DFT results

| Formula | Space group | Theory | Remark | net magnetization [μ_B/atom] |
|---|---|---|---|---|
| double perovskite Ca2InTaO6 | - | DFT-HSE06 | - | 0.00 |
| ZnBeS2 | Cm | DFT-r2SCAN | - | 0.00 |
| Ba2Mg3CdSb4 | C222 | r2SCAN+rVV10 | - | 0.00 |
| Cu2Hg(CN)4 | Pm | r2SCAN+rVV10 | - | 0.00 |
| CaPt5Sb | R-3m | DFT-r2SCAN | the magnetic order is undecided | 0.04 |
| K2LiAlF6 | P63mc | DFT-PBE | - | 0.00 |
| Cs4Fe2S5 | P-1 | r2SCAN+rVV10 | - | 0.00 |
| Ca(ClO4)2 (calcium perchlorate) | I-4 | DFT-r2SCAN | - | 0.00 |
| Co3InSe4 | C2 | DFT-r2SCAN | - | 0.00 |
| GdCo4ZnSi3 | P4/mmm | DFT-r2SCAN | - | 0.00 |
| vacancy-ordered double perovskite rubidium hafnium chloride | - | DFT-r2SCAN | - | 0.00 |
| KCuVSe3 | Cmcm | DFT-r2SCAN | - | 0.23 |
| Fe2(OH)3Cl (ferrous hydroxychloride) | R-3 | DFT-r2SCAN | - | 0.00 |
| SrCu2PdO4 | P42/mmc | DFT-r2SCAN | - | 0.00 |
| KC2N3 | C2 | DFT-r2SCAN | - | 0.00 |
| BaPd5Al3 | Cmcm | DFT-r2SCAN | - | 0.00 |